monoclinic strontium orthovanadate in C2/m, monoclinic by DFT-HSE06 -> avg. NN distance at the Sr site (6 neighbors) 2.650 Å